DFT results

We ran HSE06 hybrid DFT on a neutral Cu antisite on the P site (CuP) (10-fold site) in monoclinic Cs3RbCu2P2 (space group Pm, #6) (32-site supercell, all Δμ = 0 relative to the elemental phases) (remark: doubtful: it includes the strain energy of another functional's geometry) and found that its E_f is 3.62 eV.

When a neutral Ca monovacancy (VCa) (13-fold site) in tetragonal Ca3Mg2Ag (space group P4/mmm, #123) (24-site supercell, all Δμ = 0 relative to the elemental phases) is calculated with PET-OMat-S (machine-learned potential), the E_f is 1.04 eV.

We ran r2SCAN meta-GGA on a neutral Rh-on-Nb antisite (site 5 of 5) in TaNb14Rh (space group P4/mmm) (32-atom cell, from the pure elements) and found that its E_f is -0.91 eV.

We ran r2SCAN meta-GGA on a neutral H interstitial in FeCoNi4 (space group Pmm2) (36-atom cell, from the pure elements) and found that its E_f is 0.29 eV.